DFT results

Compound & Symmetry & Method & Volume [Å³ per atom] \\
\hline
monoclinic BiMnSe$_2$I & C2/m & r²SCAN+rVV10 & 27.4 \\